formula; space group; method; logarithmic volume derivative of the magnetic moment; bulk modulus under hydrostatic loading [GPa]
Sc5 Te1; Cm; r2SCAN; 4.08; 58.9
Fe1 Mn1 Sc1 Si2; I-4m2; r2SCAN; 1.51; 134
Co2 Mg1 Y2; Cmmm; r2SCAN; 0.87; 56.6
Pd1 Zn8 Zr3; R3m; r2SCAN; 0.76; 120
Al2 Fe1 Ni1; P4/mmm; r2SCAN; 3.34; 140
Ce3B2N4; Immm; r2SCAN; 5.62; 134
Cu1 Mn2 Pd6; P42/mnm; r2SCAN; 0.27; 160
Fe1 La1 P1; P4/nmm; r²SCAN+rVV10; 5.29; 36.3